| Crystal | System | Method | Sb p contribution to the monolayer conduction band minimum [%] | Te s-orbital character of the CBM in the freestanding monolayer [%] | Te p contribution to the monolayer conduction band minimum [%] |
|---|---|---|---|---|---|
| tellurantimony (Sb2Te3) | orbitals: Sb Te | r²SCAN+D4 | 64 | 19 | 11 |